Calculated properties

Ag1 S2 Sc1 (I-42d)
functional: PET-MAD-S 1.6 (machine-learned potential)
elastic tensor component C44: 9.80 GPa
maximum phonon frequency at Γ (simulation cell): 344.1 cm-1
Voigt-Reuss-Hill Poisson ratio ν_VRH: 0.437
longitudinal sound velocity vl (polycrystalline): 4.208 km s⁻¹
shear sound speed (polycrystalline): 1.409 km s⁻¹
θD from elastic constants: 165.0 K

O2 Se1 (C2/c)
functional: rVV10
mean bond length between the Se site and its 4 nearest neighbours: 1.912 Å

Ba4SbP (Cmcm)
functional: TM
calculated band gap Eg: 0.00 eV

Nb1 Pt3 Ru6 Ta2 (C2/m), P = 2 GPa
functional: PBEsol
V/N: 14.4 Å3/atom

Ba2 O6 Pd1 Ti1 (Fm-3m)
functional: BEEF-vdW
Hill-averaged shear modulus GH: 85.80 GPa
E_Hill: 214.3 GPa
elastic tensor component C11: 245.0 GPa
elastic tensor component C12: 90.79 GPa
elastic tensor component C44: 92.13 GPa

Ag1 Na1 Se1 (P63/mmc)
functional: PET-MAD-S 1.6 (machine-learned potential)
V/N: 22.5 Å3/atom

C2 Nb1 Ta2 (C2/c)
functional: PBEsol
θD from elastic constants: 489.1 K

epsilon-Ti2N, uniaxial strain ε = -0.75% along [110]
functional: r²SCAN
a: 4.920 Å
length of lattice vector c: 3.027 Å
theoretical density: 4.974 g/cc
average nearest-neighbor distance: 2.064 Å
min. Ti–1NN distance: 2.057 Å
d_max from Ti to its first coordination shell: 2.076 Å
experiment: unstrained Ti2N (P42/mnm): density = 4.91 g/cm³ (X-ray density); unstrained Ti2N (rutile, P42/mnm): a = 4.945, c = 3.034 Å